| Crystal | Symmetry | System | Functional | Remark | Result |
|---|---|---|---|---|---|
| the gas-phase ligand exchange MoO2(acac)2 + AlCl3 → MoO2(acac)Cl + Al(acac)Cl2 | - | acac: acetylacetonate | r2SCAN-D4//ωB97X-D3(BJ) | not checked against measurements | reaction enthalpy at 298 K -123.9 kJ/mol |
| gas-phase abstraction Ni(dmap)_2 + CH3 → Ni(CH3N(CH3)CH2C(CH3)O)(dmap) + CH4, dmap = 1-dimethylamino-2-propoxide | - | dmap: 1-dimethylamino-2-propoxide | transition-state theory with Eckart tunneling on ωB97M-V//ωB97X-D3(BJ) | not checked against measurements | log10 of the reaction probability per collision (100 °C, high-pressure limit) -6.5; log10 of the reaction probability per collision (200 °C, high-pressure limit) -6.0; log10 of the reaction probability per collision (300 °C, high-pressure limit) -5.5; log10 of the reaction probability per collision (400 °C, high-pressure limit) -5.2 |
| single germanium adatom on the fluorine-terminated (111) surface of silicon (one fluorine atom per top-layer atom) | - | - | DFT (PBEsol) | the same calculation in r2SCAN+rVV10 missed its lab check on barriers; the adatom is metastable, as it's lower once it enters or rearranges the surface; an idealized termination | hopping diffusion barrier in the easiest direction 0.192 eV |
| bare θ-TaN(0001), ending in Ta | - | etch step CF4(g) → CF3 (on 3 Ta) + F (on 3 Ta) (CF4 breaking its C-F bond), 0.89 nm² cell | rev-vdW-DF2//r2SCAN+rVV10 | not checked against measurements; a structure isn't fully relaxed; its electronic state is in doubt; the surface is metastable, as it has a lower form | activation barrier (from the adsorbed state) 1.00 eV; transition-state energy (relative to the separated reactants) 0.88 eV; reverse barrier 3.74 eV; overall barrier (largest rise from any state to a later one) 1.00 eV |
| reaction Mo(PhEt)2* → Mo(PhEt)* + PhEt* on Mo(110) precovered with 1.1 PhEt per nm² | - | 1.75 nm² cell, PhEt: ethylbenzene | harmonic transition-state theory on rev-vdW-DF2 | this method missed its lab check on clean surfaces' barriers; any barrier to entering the layer is left out; only an estimate, as no saddle converged; may be too fast, as any rise to the separated fragments isn't counted | log10 of the reaction probability per collision from the gas (300 °C, if the layer doesn't block it) 0.0 |
| amorphous ternary oxide containing gallium and zinc in a mole ratio of 1 to 5 | - | Zn atom (with a share of the trapped electrons; neighbours O at 1.92 and 1.95 Å; nearest metal Zn at 2.48 Å; 1.55 Å from the defect) at an O vacancy (charge 0; the missing O was bonded to 4 Zn; nearest metals Zn at 1.5 Å, Zn at 1.5 Å, Zn at 1.9 Å, Zn at 2.4 Å and Zn at 3.4 Å) | HSE06 ΔSCF on r2SCAN geometries | not checked against measurements; a learned potential made the glass | core-level Zn 2p binding-energy shift (relative to its element's mean in the defect-free film) 0.63 eV |
| p(2×2) asymmetric-dimer phase of clean Si0.5Ge0.5(100) | - | O atom (in CO; bonded to C) of reacted Mo(CO)6 (split into C5MoO5 (on Ge and Si) and CO (on Si)), adsorbed at an areal density of 0.82/nm² | PBEsol ΔSCF on r2SCAN+rVV10 geometries | its lab check passed, but had no case like this; one random arrangement of the alloy; other products may be lower; less sure, as electrons probably drifted into a level that the hole pulls down | core-level O 1s binding energy (from the vacuum level of the adsorbate-free surface, calibrated to one measured line) 538.10 eV |
| 5-layer stack of H-MoTe2 in AbA CaC AbA BcB CaC stacking | - | stacking notation starts at the bottom, capitals mark anions | r2SCAN+rVV10 | not checked against measurements | valence band maximum relative to the vacuum above (at Γ) -5.060 eV; share of the valence band maximum on layer 1 from the bottom 0.00 %; share of the valence band maximum on layer 2 from the bottom 3 %; share of the valence band maximum on layer 3 from the bottom 22 %; share of the valence band maximum on layer 4 from the bottom 52 %; share of the valence band maximum on layer 5 from the bottom 23 % |
| BiSbTe3 | P2/m | Co on Sb's site, an ordered alloy | DD-RSH-CAM | a further charge may be stable; this method missed its lab check | highest stable charge 0.00 e; lowest stable charge -1 e |
| gaseous MoCl3 | - | name: molybdenum trichloride | G0W0@ωB97X-D3(BJ)//ωB97X-D3(BJ) | not checked against measurements | binding energy of occupied level 1 (counted from the highest, with levels of like energy grouped) 9.4 eV; binding energy of occupied level 2 (counted from the highest, with levels of like energy grouped) 9.9 eV; binding energy of occupied level 3 (counted from the highest, with levels of like energy grouped) 12.0 eV; binding energy of occupied level 4 (counted from the highest, with levels of like energy grouped) 12.4 eV; binding energy of occupied level 5 (counted from the highest, with levels of like energy grouped) 12.6 eV; binding energy of occupied level 6 (counted from the highest, with levels of like energy grouped) 13.3 eV |
| gas-phase dissociative ionization e⁻ + SiI(NMe2) → SiI + NMe2⁺ (rearranged) + 2 e⁻ | - | - | B2GP-PLYP-D3(BJ)//ωB97X-D3(BJ) | not checked against measurements | thermochemical threshold energy at 0 K 9.66 eV |
| amorphous In-Ga-Zn oxide (In:Ga:Zn = 1:3:6) | - | Zn atom (bonded to 4 O; 3.59 Å from the defect) at an O vacancy holding one H (charge -1; as H on metal; the missing O was bonded to 2 Ga and 2 Zn; nearest metals Zn at 1.8 Å, Zn at 2.2 Å, Ga at 2.7 Å, Ga at 3.1 Å and Ga at 3.4 Å) | LAK on r2SCAN geometries | such values missed their lab check; a learned potential made the glass; it may ionize in a larger cell; metals trap two of the electrons, and in HSE06 such forms are almost never as stable as charge +1 | quadrupole coupling C_Q of ⁶⁷Zn -15.0 MHz |
| TiSi2 | Fddd | Mo randomly substituted for Ti, Ti-site fraction 36%, overall site fraction 11.9/100 | LDA on PBEsol geometries | - | density of states at the Fermi level 0.37 states/(eV atom) |
| hexagonal GaN | - | Re substituting for Ga (Re_Ga), charge state +2, 2 unpaired electrons | hybrid DFT (HSE06) | from a small supercell, whose images affect the defect strongly | distance from Re to N (the 3 nearest N) 1.92 Å; stretching force constant between Re and N (the 3 nearest N) 16.5 eV/Å²; distance from Re to N (the 4th nearest N) 1.94 Å; stretching force constant between Re and N (the 4th nearest N) 15.1 eV/Å² |
| α-cristobalite SiO2(101) with 4.9 single silanols per nm² | - | band of the bend of OH bonded to Si (mixed with the motion of the slab's own bonds; Si-O stretch of OH bonded to Si; the lower in wavenumber of 2 such; 2 modes per cell) at the reacting site before the step O-HfCl3* + N2H4 → O-HfCl2(NHNH2)* + HCl (earlier: HfCl4 binds at O-H and loses Cl as HCl), 1.6 nm² cell | r2SCAN+rVV10 | such values missed their lab check in r2SCAN+rVV10; less sure, as it couples to atoms that were held | harmonic wavenumber of the band's lowest mode 858 cm-1; harmonic wavenumber of the band's highest mode 875 cm-1; harmonic wavenumber (as seen by a field normal to the surface) 874 cm-1; harmonic wavenumber (as seen by a field parallel to the surface) 861 cm-1 |
| the reaction Ru(tmm)(CO)3* → Ru(CO)3* + tmm* on Ru(10-15) precovered with 11.8 H per nm² | - | 1.69 nm² cell, tmm: trimethylenemethane | RPBE//rev-vdW-DF2 | - | energy of the transition state relative to the gas-phase reactant 0.49 eV |
| Au | Fm-3m | substitutional Be dopant (Be_Au) | optB86b-vdW on r2SCAN geometries | not checked against measurements | solution energy (against bulk Be) 0.37 eV |
| gaseous NHiPr | - | name: isopropylaminyl radical | binary-encounter-Bethe (BEB) theory on G0W0 levels//ωB97X-D3(BJ) | not checked against measurements | electron-impact ionization rate coefficient (Maxwellian electrons, kT = 2 eV) 1.6e-16 m³/s; electron-impact ionization rate coefficient (Maxwellian electrons, kT = 3 eV) 1.6e-15 m³/s; electron-impact ionization rate coefficient (Maxwellian electrons, kT = 5 eV) 1.2e-14 m³/s; electron-impact ionization rate coefficient (Maxwellian electrons, kT = 10 eV) 7e-14 m³/s |
| wurtzite AlN | - | Zr-Hf pair (Zr_Al–Hf_Al), charge 0, spin 1, about Cs symmetry, nucleus: Al with 4 N at 1.82 to 1.90 Å, 3.22 Å from the atom with the most spin, mean of 2 alike | hybrid DFT (HSE06) | the ground state is unsure | quadrupole coupling eQVzz/h of ²⁷Al 2.97 MHz; field-gradient asymmetry η 0.81; net spin on the atom (in its Voronoi cell) 0.015 electrons; net s spin on the atom (in its PAW sphere) 0.003 electrons; net p spin on the atom (in its PAW sphere) 0.005 electrons; net d spin on the atom (in its PAW sphere) 0.002 electrons |
| aqueous oxidation of the Si-Ge bond of Si(OH)2-Ge on an edge of a ten-atom cage cut from silicon and capped with H, as on a (100) face, with Si elsewhere (a cluster model of SiGe) by peracetic acid | - | stepwise oxidation mechanism, 3 additional explicit waters, etchant concentration 1 mol/L | PBE0-D3(BJ)/SMD//B3LYP-D4 | this method missed its lab check | Gibbs energy of the reactant complex relative to the separated reactants (25 °C) 2.9 kJ/mol; Gibbs energy of the first transition state relative to the separated reactants (Si-O forms and H transfer, 25 °C) 64.9 kJ/mol; Gibbs energy of the intermediate relative to the separated reactants (adduct, 25 °C) 62.8 kJ/mol; Gibbs energy of the second transition state relative to the separated reactants (Ge-O forms, Si-Ge breaks and O-O breaks, 25 °C) 63.9 kJ/mol; Gibbs energy of the product complex relative to the separated reactants (25 °C) -424.4 kJ/mol |
| amorphous ternary oxide containing indium and zinc in a mole ratio of 5 to 1 | - | In atom (with a share of the trapped electrons; neighbours O at 2.12, 2.14, 2.17 and 2.19 Å; nearest metal In at 3.05 Å; 2.12 Å from the defect) at an O vacancy (charge 0; the missing O was bonded to 2 In and 1 Zn; nearest metals In at 1.2 Å, In at 2.1 Å, Zn at 2.2 Å, Zn at 3.1 Å and In at 3.4 Å) | LAK on r2SCAN geometries | such values missed their lab check, which had only other elements; a learned potential made the glass | quadrupole coupling C_Q of ¹¹⁵In -176 MHz; field-gradient asymmetry η 0.59 |
| SiH3Cl* dissociation into SiH2Cl* and H* on the Si-terminated (112) surface of tetragonal WSi2 with 12.9 preadsorbed O atoms per nm² | - | cell cross-section 1.24 nm^2 | harmonic transition-state theory on RPBE//rev-vdW-DF2 | the surface itself rearranges; it may split as it lands; may include a further rebuilding of the surface; the reactant is unbound in this method, so this means little | log10 of the forward rate constant in s⁻¹ (200 °C) -3.4; log10 of the forward rate constant in s⁻¹ (300 °C) -0.7; log10 of the forward rate constant in s⁻¹ (400 °C) 1.2 |
| amorphous Ga-Zn oxide (Ga:Zn = 5:1) | - | Ga atom (with a share of the trapped electrons; neighbours O at 1.87, 1.97 and 2.02 Å; nearest metal Ga at 2.54 Å; 1.38 Å from the defect) at an O vacancy holding one H (charge -1; as H on metal; the missing O was bonded to 2 Ga and 1 Zn; nearest metals Ga at 1.4 Å, Ga at 1.8 Å, Zn at 2.8 Å, Ga at 3.2 Å and Ga at 3.3 Å) | HSE06 on r2SCAN geometries | such values missed their lab check; a learned potential made the glass; metals trap two of the electrons | quadrupole coupling C_Q of ⁷¹Ga -26.3 MHz; field-gradient asymmetry η 0.62 |
| HfZrO4 | Pc | vacancy of Hf, net spin 0 μB at charge 0 and 1 μB at charge -1 | DD-r2SCAN | the same atoms are lower as another defect; a lower electronic state was found; the carrier changes its orbital on the way; one vibration describes it poorly; such barriers missed their lab check, and real ones can be far lower | Marcus capture barrier (electron capture at charge 0) 0.11 eV |
| the reaction SiH2I2* → SiH2I* + I* on Si-terminated CoSi2(111) precovered with 2.7 Me-amd per nm² | - | 1.49 nm² cell, Me-amd: N,N'-dimethylacetamidinate | rev-vdW-DF2 | this method missed its lab check on clean surfaces' barriers; the layer has a lower arrangement that the search missed; the barrier may be too low, as DFT didn't follow the whole path | activation barrier from the adsorbed reactant 0.26 eV; energy of the transition state relative to the gas-phase reactant -0.46 eV |
| titanium-doped HfO2 in the polar Pca2_1 phase, Ti on 12.5% of cation sites | - | (111) film, equibiaxial strain -2%, one SQS realization (Hf28Ti4O64), lowest unconstrained path found for polarization switching in 32 f.u. | DFT (LDA) | not checked against measurements | switching barrier 20.7 meV per formula unit |
| polar orthorhombic (Pca21) Hf0.5Zr0.5O2 with Si on 3.12% of the cation sites and uncompensated vacancies on 3.12% of the O sites | - | stress-free, one quasi-random Zr16Hf15SiO62 cell, uniform polarization reversal with oxygen crossing the cation planes, through Pbcm | r2SCAN+rVV10 | this method missed its lab check; real films switch at far lower fields | intrinsic coercive field from the path's steepest slope (forward) 16.3 MV/cm; intrinsic coercive field from the path's steepest slope (backward) 12.2 MV/cm |
| ordered Mg0.5Zn0.5Se | P-4m2 | Sc substituting for Mg (Sc_Mg), alloy with ordered site occupancies | DD-RSH-CAM | this method missed its lab check on levels | emission width at 300 K (hole capture at charge 0) 0.34 eV |
| organosilicate glass (SiCOH) with one methyl group to three Si (modelled as Si30C10O55H30) | - | reaction Si-O + CH3OH → Si-OCH3 + H-O of one molecule with one Si-O bond, at one 1.6 Å bond picked as typical, with the attacked Si bonded to 4 O, and the leaving O to 2 Si at an angle of 147° to the bond, at the transition state | r2SCAN+rVV10 | the glass is a bond-switching model; leaves out any barrier to the bond's final parting | Bader charge of the attacked Si 3.26 e; Bader charge of the leaving O -1.54 e; Bader charge of the molecule's O -1.34 e; Bader charge of the transferred H 0.64 e |
| NiSi | Pnma | Br migration by the interstitial mechanism, at rest Br takes a site of Si and pushes that atom out, at the highest saddle for diffusion in three dimensions, Br next to 3 Ni and 3 Si, host Si displaced off the lattice sites | DFT (r2SCAN) | - | vibrational energy ħω of Br in the fixed host (lowest of three modes) 22 meV; vibrational energy ħω of Br in the fixed host (middle of three modes) 26 meV; vibrational energy ħω of Br in the fixed host (highest of three modes) 29 meV |
| ferroelectric SrBi2Ta2O9 | - | Si substituting for Bi (Si_Bi) | hybrid DFT (HSE06) | not checked against measurements | highest stable charge 1 e; lowest stable charge 0.00 e |
| a Si vacancy with added 4 H near the interface of HfO2/SiO2 on Si(001) | - | 3.0 Å into the Si from interface 1, the upper (001) face of Si against SiO2 | DFT (r2SCAN) | one site in one model; this method missed its lab check | Si-H bond length (charge state 0) 1.474 Å; harmonic Si-H stretch wavenumber (charge state 0) 2275 cm-1; anharmonic Si-H stretch wavenumber (charge state 0) 2208 cm-1; harmonic Si-D stretch wavenumber (charge state 0) 1637 cm-1; anharmonic Si-D stretch wavenumber (charge state 0) 1602 cm-1 |